DFT results

crystal	case	functional	remark	result
Nb3Pt on an a-HfO2 substrate	-	r2SCAN meta-GGA	a learned potential made the glass	work function of the parted electrode 3.895 eV; unrelaxed work of separation 2.953 J/m²
4H-SiC(000-1)–HfNi2Si2 interface	-	r2SCAN with HSE06 band edges	this method failed its lab check	electron barrier 1.96 eV; hole barrier 1.18 eV
AlTaO4(010) with an InAs(110) overlayer	-	r2SCAN+rVV10	-	work of separation 0.57 J/m²; shortest distance across 2.29 Å; interface dipole 0.12 eV
cubic GeTe(100) with a LaZn(100) overlayer	-	r2SCAN+rVV10	-	shortest distance across 2.48 Å; interface dipole -0.23 eV
Ga substituting for Si at the type-B CoSi2(111)/Si(111) interface	0.65×10¹⁴ cm⁻²	r2SCAN meta-GGA	an idealized interface; this method failed its lab check	shift of the electron barrier (doped less clean) 0.02 eV
SrSnO3/LaScO3 (substrate: LaInO3(001))	-	a dielectric-dependent hybrid with spin–orbit coupling	-	hole barrier from the first layer into the second -0.568 eV; calculated first layer's gap 3.935 eV; calculated second layer's gap 6.049 eV
Ga2AsP(001)–IrGe interface	-	r2SCAN with HSE06 band edges	this method failed a lab check: a barrier's change between two contacts on one III–V crystal; this method failed a lab check: a barrier's change between two nitrides or other such compounds on Si or Ge	electron barrier 1.27 eV; hole barrier 0.54 eV
CdS(10-10)–TiN interface	-	r2SCAN with HSE06 band edges	this method failed a lab check: a barrier's change between two contacts on one III–V crystal; this method failed a lab check: a barrier's change between two nitrides or other such compounds on Si or Ge	electron barrier 0.07 eV; hole barrier 2.09 eV
InGaP2(112) [zincblende (110)]/AlInP2(100) [zincblende (110)] interface, lattice match 3	-	HSE06 hybrid DFT	not checked against measurements	valence offset (film less substrate) 0.24 eV; conduction offset (film less substrate) -0.15 eV
P63/mmc Ti(0001) on P63/mmc WSe2(0001)	-	r2SCAN+rVV10 with HSE06 band edges	this method failed a lab check: a barrier's change between two metals on one substrate	electron barrier 0.67 eV; hole barrier 0.74 eV
Si(111)–Ta2Si interface, with segregated Mo	-	r2SCAN with HSE06 band edges	this method failed its lab check	electron barrier 0.55 eV; hole barrier 0.57 eV
trigonal La2O3(0001)/HfSiO4(100) interface	-	r2SCAN+rVV10 with HSE06 band edges	-	valence offset (film less substrate) 1.15 eV; conduction offset (film less substrate) -0.86 eV